{"compound": "Sr2CoH5", "space_group": "I4mm", "system": "start: HSE06", "method": "GW (G0W0 from HSE06)", "calculated band gap [eV]": 1.52}
{"compound": "Ba2LaFeS5", "space_group": "No. 69", "method": "r²SCAN", "formation energy [eV/atom]": -1.97}